First-principles data

Pb4OSe3 [P4/nmm] was studied in r2SCAN+rVV10, where its atomic volume equals 27.4 Å3/atom.

Within r2SCAN+rVV10, NaCa2AlSi2 [Ibam] is found to have a formation energy from the elements of -0.35 eV atom⁻¹.

MgZrCl₆ [Fm3̄m] was studied in HSE06, where its calculated bandgap equals 4.35 eV.

Within PBEsol, LiCoNbSe₄ [R3m] is found to have a logarithmically averaged phonon energy ħω_log of 12.0 meV, a London penetration depth λL in the clean limit of 127 nm, an intrinsic coherence length ξ0 of 23 nm, a superconducting gap variation over the Fermi surface of 104 % and a product λ⟨ω²⟩ of EPC constant and mean square phonon frequency of 263 meV².

LiLu2CuSe4 [P21/m] was studied in r2SCAN+D4, where its formation energy from the elements equals -1.60 eV atom⁻¹.

Within phonons alone in r2SCAN, at 300 K, V₂SnC MAX phase is found to have an electronic mean free path ℓ at T = 300 K calculated with r²SCAN of 4.6 nm.

Within r2SCAN+rVV10, lithium tetrahydridogallate [I4̄2m] is found to have a net spin moment of 0.00 μB per atom.

Sc₂PbTe [P6̄m2] was studied in phonons alone in PBEsol, at 300 K, where its electron mean free path λ (300 K) equals 6.3 nm.